## Th₂(CN₂)N₂ (space group P3̄m1)
r²SCAN results
ΔHf: -1.5 eV per atom